According to r²SCAN+rVV10, a free-standing (-111) film of 2 cation layers cut from monoclinic (P21/c) HfO2 (with 4 × (O replaced by 2 F) on each face per 44 Å² cell) (remark: not checked against measurements; it may have no barrier to the lower form; only metastable) has a surface stress f_xx (x along the 6.69 Å cell edge, tensile > 0) of -1.20 N/m, an in-plane surface stress normal to the 6.69 Å lattice vector (positive = tensile) of -2.50 N/m and a surface shear stress magnitude along the 6.69 Å cell vector of 0.31 N/m.